cubic Cu (space group Fm3̄m), substitutional Si-Cl pair (both on Cu sites), 108-site supercell, 3.75 Å apart, on lattice sites 3.57 Å apart, sharing 4 host neighbours
functional: PBEsol on rescaled r2SCAN geometries
remark: the same calculation in r2SCAN missed its lab check on indium's pairs in Cu and Ag
E_bind (> 0 attractive, < 0 repulsive): 0.057 eV